At the HSE06-D3//r2SCAN+rVV10 level, SiMe3(NMe2) adsorbed on fluorinated monoclinic HfO2(001), with 7.6 bridging F per nm² (molecular adsorption, coverage 0.95 nm⁻²) (remark: not checked against measurements; one of several forms of this termination; the surface is metastable, as it has a lower form) shows an adsorption energy, defined as E(adsorbate/surface) − E(surface) − E(free adsorbate) of -1.34 eV.
At the RPA@PBEsol//r2SCAN+rVV10 level, MoF₆ adsorbed on TiN(111) terminated by a complete O layer on the sites of the next N layer (molecular adsorption, coverage 1.08 nm⁻²) (remark: not checked against measurements; an idealized termination; a bond of the surface opens) shows an adsorption energy, defined as E(adsorbate/surface) − E(surface) − E(free adsorbate) of -1.51 eV.
At the r2SCAN+rVV10 level, (benzene)(1,3-cyclohexadiene)ruthenium adsorbed on Si(100)-(2×1), with one OH and one H on each dimer, and every OH on the same side of the row (molecular adsorption, coverage 0.85 nm⁻²) (remark: not checked against measurements) shows an adsorption energy, defined as E(adsorbate/surface) − E(surface) − E(free adsorbate) of -0.82 eV.
According to ωB97M-V//r2SCAN+rVV10, AlCl₃ adsorbed on α-cristobalite SiO₂(101) with 4.9 F per nm² (molecular adsorption, coverage 0.61 nm⁻²) (remark: not checked against measurements; counts from the monomer, though the vapour can be largely dimers) has an adsorption energy, defined as E(adsorbate/surface) − E(surface) − E(free adsorbate) of -0.73 eV.
According to ωB97M-V//r2SCAN+rVV10, CH₄ on amorphous Al₂O₃ with 7.2 OH/nm² (molecular adsorption, coverage 0.90 nm⁻²) (remark: not checked against measurements; one small patch, and a learned potential made the glass; the surface is metastable, as it has a lower form) has an adsorption energy, defined as E(adsorbate/surface) − E(surface) − E(free adsorbate) of -0.23 eV.
At the HSE06-D3//r2SCAN+rVV10 level, (3-aminopropyl)triethoxysilane adsorbed on hydroxylated anatase TiO2(001), with 4.7 terminal OH per nm² (molecular adsorption, coverage 0.78 nm⁻²) (remark: not checked against measurements; the real surface's reconstruction is left out) shows an adsorption energy, defined as E(adsorbate/surface) − E(surface) − E(free adsorbate) of -2.00 eV.
According to r2SCAN+rVV10, chlorine adatom on the clean GaAs (110) surface (coverage of 0.74 × 10¹⁴ cm⁻²) (remark: this method missed its lab check) has an adsorption energy, defined as E(adsorbate/surface) − E(surface) − E(free adsorbate) of -2.72 eV and an adsorption energy using one-half the total energy of free Cl₂ as the zero of -1.41 eV.
According to r2SCAN+rVV10//rev-vdW-DF2, Al/Rh-terminated RhAl(110) with adsorbed CH₄ (remark: the same calculation in rev-vdW-DF2 missed its lab check) has an energy of adsorption (negative = exothermic) of -0.15 eV.
According to vdW-DF2, SiPh(OMe)3 adsorbed on bare Mo(110) (coverage 0.65 per nm², intact) (remark: the same calculation in r2SCAN+rVV10 missed its lab check) has an adsorption energy, defined as E(adsorbate/surface) − E(surface) − E(free adsorbate) of -1.96 eV.
At the optB88-vdW//rev-vdW-DF2 level, Ru(dmbd)(CO)3 adsorbed on Ru(10-15) (dmbd: 2,3-dimethylbutadiene) (remark: the same calculation in rev-vdW-DF2 missed its lab check) shows an energy of adsorption (negative = exothermic) of -3.84 eV and an E_form using solid Ru and CH₄, H₂O and H₂ gases as references of 7.02 eV.
According to r2SCAN+rVV10//rev-vdW-DF2, I2 adsorbed on Si-terminated t-WSi₂(112) (remark: the same calculation in rev-vdW-DF2 missed its lab check; some starts fell apart, so it may be short-lived) has an energy of adsorption (negative = exothermic) of -1.39 eV and a ΔE_form (ref. HI(g) and H₂(g)) of -1.29 eV.
At the ωB97M-V//r2SCAN+rVV10 level, SiCl4 adsorbed on hydroxylated tetragonal SrTiO3(001), SrO-ended, with 3.3 OH that bridge two Sr and 3.3 lattice OH per nm² (coverage 0.83 per nm², intact) (remark: not checked against measurements; the real surface's reconstruction is left out; the surface is metastable, as it has a lower form; at best metastable, as a reacted form is lower in r2SCAN+rVV10; a bond of the surface opens) shows an adsorption energy, defined as E(adsorbate/surface) − E(surface) − E(free adsorbate) of -3.02 eV.
At the optB88-vdW//rev-vdW-DF2 level, cyclo[CH(SiCl3)CHCHCHCH] adsorbed on Si-terminated PtSi(011) (axes b < a < c) (remark: the same calculation in rev-vdW-DF2 missed its lab check) shows an energy of adsorption (negative = exothermic) of -2.20 eV and a formation energy with HCl(g), SiH₄(g), CH₄(g) and H₂(g) as reference species of 1.12 eV.
At the RPBE-D3//r2SCAN+rVV10 level, atomically adsorbed chlorine on bare β-Ga₂O₃(010) (coverage of 0.73 × 10¹⁴ cm⁻²) (remark: not checked against measurements; the gap nearly closes, so it's sensitive to the cell and method; the surface is metastable, as it has a lower form) shows an adsorption energy, defined as E(adsorbate/surface) − E(surface) − E(free adsorbate) of -2.56 eV and an adsorption energy using one-half the total energy of free Cl₂ as the zero of -1.27 eV.
According to optB88-vdW//rev-vdW-DF2, Al(CH3)3 adsorbed on Al-terminated θ-CuAl2(001) precovered with 2.2 hfac per nm² (1.83 nm² cell, hfac: hexafluoroacetylacetonate) (remark: the same calculation in rev-vdW-DF2 missed its lab check on clean surfaces; the layer rearranges into a lower form than its reference; the search may have missed a lower arrangement of the layer) has an energy of adsorption (negative = exothermic) of -0.77 eV.
According to rev-vdW-DF2, SiCl₄ adsorbed on Si-terminated t-MoSi₂(112) (remark: this method missed its lab check) has an energy of adsorption (negative = exothermic) of -0.41 eV and a formation energy relative to HCl(g), SiH₄(g) and H₂(g) of -3.56 eV.
According to rev-vdW-DF2, AlH₂(CH₃) on Al-terminated γ-TiAl(110) (remark: this method missed its lab check) has an energy of adsorption (negative = exothermic) of -2.03 eV and an energy of formation from Al(s), CH₄(g) and H₂(g) of -0.45 eV.
At the RPBE//rev-vdW-DF2 level, Al/Ni-terminated NiAl(110) with adsorbed Al(CH₂CHCH₂)I₂ (remark: the same calculation in rev-vdW-DF2 missed its lab check; a bond is so stretched that an adsorbate may be little more than its pieces; some starts fell apart, so it may be short-lived) shows an energy of adsorption (negative = exothermic) of -0.79 eV and an E_form using solid Al and CH₄, HI and H₂ gases as references of 1.02 eV.
At the HSE06-D3//r2SCAN+rVV10 level, SiH3(NMe2) adsorbed on 4H-SiC(0001), with one H on each top Si atom (molecular adsorption, coverage 1.02 nm⁻²) (remark: not checked against measurements) shows an adsorption energy, defined as E(adsorbate/surface) − E(surface) − E(free adsorbate) of -0.45 eV.
According to optB88-vdW//rev-vdW-DF2, SiCl3CH3 adsorbed on Si-terminated ZrSi2(021) (axes c < a < b) (remark: the same calculation in rev-vdW-DF2 missed its lab check) has an energy of adsorption (negative = exothermic) of -0.51 eV and a formation energy with CH₄(g), SiH₄(g), HCl(g) and H₂(g) as reference species of -2.97 eV.
According to HSE06-D3//r2SCAN+rVV10, SiMe2(NMe2)2 adsorbed on a free monolayer of WSe2 (molecular adsorption, coverage 0.66 nm⁻²) (remark: not checked against measurements) has an adsorption energy, defined as E(adsorbate/surface) − E(surface) − E(free adsorbate) of -0.81 eV.
At the r2SCAN+rVV10 level, BH₃ on the bare copper (111) surface (molecular adsorption, coverage 1.14 nm⁻²) (remark: this method missed its lab check; counts from the monomer, though the vapour can be largely dimers) shows an adsorption energy, defined as E(adsorbate/surface) − E(surface) − E(free adsorbate) of -1.69 eV.
At the rev-vdW-DF2 level, Sc(acac)3 adsorbed on Sc/Si-terminated ScSi(010) (axes c < a < b) (acac: acetylacetonate) (remark: this method missed its lab check; the program warned about an electronic state) shows an energy of adsorption (negative = exothermic) of -5.42 eV and an E_form using solid Sc and CH₄, H₂O and H₂ gases as references of 4.66 eV.
At the ωB97M-V//r2SCAN+rVV10 level, Si₂H₆ adsorption on hydroxylated hexagonal La₂O₃(0001), OH coverage 10.0 nm⁻² (molecular adsorption, coverage 0.83 nm⁻²) (remark: not checked against measurements; one of several forms of this termination; the surface is metastable, as it has a lower form) shows an adsorption energy, defined as E(adsorbate/surface) − E(surface) − E(free adsorbate) of -0.59 eV.
According to RPBE//rev-vdW-DF2, CH3NH2 adsorbed on Al/Ir-terminated IrAl(110) (remark: the same calculation in rev-vdW-DF2 missed its lab check) has an energy of adsorption (negative = exothermic) of -0.51 eV and a formation energy relative to CH₄(g), NH₃(g) and H₂(g) of 0.65 eV.
At the r2SCAN+rVV10 level, H₂ on beta-Si₃N₄ (0001) having 6.0 OH/nm² plus 6.0 NH/nm² (molecular adsorption, coverage 0.67 nm⁻²) (remark: not checked against measurements; the surface is metastable, as it has a lower form) shows an adsorption energy, defined as E(adsorbate/surface) − E(surface) − E(free adsorbate) of -0.07 eV.
According to r2SCAN+rVV10, PCl₃ on the bare cobalt (0001) surface (molecular adsorption, coverage 1.19 nm⁻²) (remark: this method missed its lab check; at best metastable, as a reacted form is lower in r2SCAN+rVV10) has an adsorption energy, defined as E(adsorbate/surface) − E(surface) − E(free adsorbate) of -1.83 eV.
According to optB88-vdW//rev-vdW-DF2, AlH3 adsorbed on Rh(111) (remark: the same calculation in rev-vdW-DF2 missed its lab check) has an energy of adsorption (negative = exothermic) of -3.59 eV and a ΔE_f vs. Al(s) and H₂(g) of -2.38 eV.
At the rev-vdW-DF2 level, Si₂H₆(ads) on C54-TiSi₂(111) (Si-term., 10.3 Cl/nm² preadsorbed) (in-plane cell area 1.36 nm²) (remark: this method missed its lab check on clean surfaces; the surface itself rearranges; the layer rearranges into a lower form than its reference; an adsorbed state may be short-lived; it may split as it lands; the layer has a lower arrangement that the search missed; may include a further rebuilding of the surface) shows an energy of adsorption (negative = exothermic) of -0.30 eV.
At the RPBE-D3//r2SCAN+rVV10 level, SiMe3(NMe2) adsorbed on Si0.5Ge0.5(100)-(2×1), with one Cl on each dimer atom (coverage 0.82 per nm², intact) (remark: not checked against measurements; one random arrangement of the alloy) shows an adsorption energy, defined as E(adsorbate/surface) − E(surface) − E(free adsorbate) of -0.45 eV.
According to RPBE-D3//r2SCAN+rVV10, N₂O(ads) on bare monoclinic-phase ZrO₂(1̄11) (molecular adsorption, coverage 0.75 nm⁻²) has an adsorption energy, defined as E(adsorbate/surface) − E(surface) − E(free adsorbate) of -0.30 eV.
According to rev-vdW-DF2, Si₂Cl₆/NbSi₂(101̄2) (Si-terminated) (remark: this method missed its lab check) has an energy of adsorption (negative = exothermic) of -0.52 eV and a formation energy relative to HCl(g), SiH₄(g) and H₂(g) of -5.27 eV.